KZnInAs$_{2}$(100) (Pnma) was studied in r2SCAN+rVV10, where its ionization energy equals 3.38 eV.
The (100) surface of Se2O5 (P21/c) was studied in r2SCAN+rVV10, where its ionization energy equals 8.53 eV.
The (10$\bar{1}$) surface of Ac$_{2}$O$_{3}$ (actinium oxide) (C2/m) was studied in DFT (r2SCAN), where its ionization energy equals 4.72 eV.
MgNi$_{3}$O$_{4}$(110) (P4/mmm) was studied in r2SCAN+U, where its ionization energy equals 5.08 eV.
K$_{3}$Zn$_{7}$InSn$_{6}$Sb$_{10}$(11$\bar{2}$0) (R3c) was studied in DFT (r2SCAN), where its ionization energy equals 3.93 eV.
Within DFT (r2SCAN), Tl$_{4}$SrTe$_{3}$(001) (I4/mcm) is found to have an ionization energy of 4.62 eV.
B$_{2}$PN(102) (I$\bar{4}$2d) was studied in DFT (r2SCAN), where its ionization energy equals 5.81 eV.
The (001) surface of FeNbO4 (C2/m) was studied in r2SCAN+U, where its ionization energy equals 6.73 eV.
The (100) surface of ThGeO$_{4}$ (thorium germanate) (I4$_{1}$/amd) was studied in DFT (r2SCAN), where its ionization energy equals 7.29 eV.
AuScS$_{2}$(100) (Pnma) was studied in DFT (r2SCAN), where its ionization energy equals 6.37 eV.
NaAl(CN$_{2}$)$_{2}$(001) (Pbcn) was studied in DFT (r2SCAN), where its ionization energy equals 6.08 eV.
The (0001) surface of Tm3O4F (R-3m) was studied in DFT (r2SCAN) (remark: 4f levels left out), where its ionization energy equals 6.65 eV.
The (110) surface of SrNiO3 (C2/c) (no spin) was studied in r2SCAN+U+rVV10, where its ionization energy equals 4.84 eV.
The (010) surface of Be2ClF7 (Cc) was studied in r2SCAN+rVV10, where its ionization energy equals 9.37 eV.
The (100) surface of ZnSn2O3 (Cmc21) was studied in DFT (r2SCAN), where its ionization energy equals 5.30 eV.
Within DFT (r2SCAN), Li$_{2}$Zn$_{3}$GeP$_{4}$(102) (I$\bar{4}$2m) is found to have an ionization energy of 4.65 eV.
BiScO$_{4}$(100) (Cmmm) was studied in DFT (r2SCAN), where its ionization energy equals 7.78 eV.
Li$_{2}$ZnTe$_{2}$(010) (Fdd2) was studied in r2SCAN+rVV10, where its ionization energy equals 5.81 eV.
Al$_{4}$SnSb$_{2}$Se(102) (I$\bar{4}$2m) was studied in DFT (r2SCAN), where its ionization energy equals 5.03 eV.
YInTe$_{3}$(001) (Fddd) was studied in DFT (r2SCAN), where its ionization energy equals 5.45 eV.
Within r2SCAN+rVV10, the (100) surface of GeSiSe4 (I-4) is found to have an ionization energy of 5.89 eV.
The (100) surface of irarsite (IrAsS) (P213) was studied in r2SCAN+rVV10, where its ionization energy equals 5.24 eV.
Within DFT-PBEsol, the (112) surface of Ba4GaAl5MoO16 (I-4m2) is found to have an ionization energy of 4.74 eV.
Within DFT (r2SCAN), Be$_{2}$B$_{2}$O$_{5}$(010) (Imm2) is found to have an ionization energy of 5.43 eV.
Within DFT (r2SCAN), the (101) surface of PbTa2O6 (Pnma) is found to have an ionization energy of 5.74 eV.
Zn$_{2}$SnP$_{2}$Te(116) (I$\bar{4}$m2) was studied in DFT (r2SCAN), where its ionization energy equals 5.41 eV.
Within DFT (r2SCAN), the (110) surface of Sn4Sb (I41/a) is found to have an ionization energy of 4.76 eV.
Within DFT (r2SCAN), CuGaSi$_{2}$As$_{4}$(102) (I$\bar{4}$2m) is found to have an ionization energy of 4.94 eV.
Within DFT (r2SCAN), the (11-24) surface of KF (P63/mmc) is found to have an ionization energy of 6.21 eV. Experiment gives KF (Fm-3m) an ionisation energy of 10.44 eV (photoelectric threshold).
Ge$_{3}$As$_{4}$(001) (I$\bar{4}$2m) was studied in DFT (r2SCAN), where its ionization energy equals 5.07 eV.
Within DFT (r2SCAN), the (010) surface of In2GeS (Pna21) is found to have an ionization energy of 5.04 eV.
Ga$_{2}$AlN$_{3}$(010) (Imm2) was studied in DFT (r2SCAN), where its ionization energy equals 6.04 eV.